DFT results

compound; space group; case; functional; remark; result
Sr2TiPtO6; Fm-3m; -; r2SCAN; -; 50th-percentile optical transition energy 5.574 eV
Ti₃TaC₂N₂; No. 166; +0.75% biaxial strain in the (10-10) plane; PBEsol; -; perpendicular strain ε⊥ along the (101̄0) normal -0.428 %
TaMoS₂Se₂; -; freestanding sheet, +4% uniaxial strain along a shortest lattice vector, other dimensions held; WC; -; theoretical E_gap 0.00 eV
Ge₃SeTe₂; No. 156; -; rev-vdW-DF2; -; bulk modulus B 38 GPa
strontium ruthenium rhodium oxide Sr₈RuRhO₁₂; No. 148; -; r2SCAN; -; magnetic moment 0.14 Bohr magnetons per atom
Hf₂MnIr₂NiAl₂; No. 115; on the lattice of Ti2MnIr2NiAl2; LDA; -; average DOS within approximately ±0.2 eV of the Fermi level 0.462 states/eV per atom
platinum germanide Pt₂Ge₃; No. 164; -; r2SCAN; -; volume 17.9 A^3/atom
BaSrIrO4; I4mm; -; vdW-DF-C09; doubtful: it includes the strain energy of another functional's geometry; relative energy vs. Cmcm ordering -8.120 meV atom⁻¹